Formula & Space group & Functional & Calculated band gap [eV] \\
\hline
CdGa2Te4 & R-3m & rVV10 & 0.00 \\
CuTiSn & P63mc & MS2 & 0.00 \\